InSi3Sr4 (space group Pmm2); r2SCAN; average Bader volume per Sr atom: 22.0 Å^3; average Bader volume per In atom: 40.5 Å^3; average Bader volume per Si atom: 37.0 Å^3
CaFeLaMoO6 (space group Pc); r2SCAN+U; magnitude of CQ(Mo): 5.15 MHz; max. NQR freq. (Mo): 1.54 MHz
C20H20Cl2CoN4O10 (space group P-1); r2SCAN+rVV10 shifted to the HSE06 gap; optical absorption edge at 1 μm⁻¹ (direct transitions only): 3.53 eV; calculated absorption onset relative to the band gap: 0.03 eV; optical absorption edge at 10 μm⁻¹ (direct transitions only): 5.28 eV; α_direct at λ = 589 nm: 0.00 per μm; ideal solar conversion efficiency of a 0.5 micron thick PV cell without phonon-assisted absorption: 1.1 %
As2Ba2Zn (space group Ibam); r2SCAN+rVV10; shear modulus: 22.1 GPa; Young's modulus: 56.7 GPa; Poisson's ratio (μ): 0.28; density: 5.39 g/cm3; bulk modulus of elasticity: 43.2 GPa; universal elastic anisotropy index: 0.48
ordered V2Ga0.5Al0.5 (space group Cmmm); r2SCAN; calculated band gap: 0.00 eV
Fe3Hf2Mo (space group R-3m); r2SCAN; first-neighbor distance r(Fe–Fe): 2.52 angstrom; minimum molybdenum–iron bond distance d_min: 2.54 angstrom; minimum hafnium–iron bond distance d_min: 2.96 angstrom
Ca3CoO6Zn (space group C2/c); HSE06; calculated min. direct gap: 2.90 eV
Ba2Bi2Pt (space group C2/m); HSE06; calculated band gap: 0.00 eV
Ga9La3Ru2 (space group Immm); r2SCAN; real relative permittivity (n² − k²) at 633 nm: 6.5; imaginary permittivity ε″ at 633 nm: 22
Cl3OY2 (space group C2/m); r2SCAN+rVV10; hole effective mass at 4° from [10−1]: 17 m_0; hole effective mass along b: 22 m_0; hole effective mass at 20° from the c* axis: 43 m_0
Cu2TeY5 (space group I4/mcm); r2SCAN; bulk modulus: 60 GPa
IrMg5Pd4 (space group P4/mmm); r2SCAN; minimum magnesium–iridium bond distance d_min: 2.68 angstrom; minimum magnesium–palladium bond distance d_min: 2.71 angstrom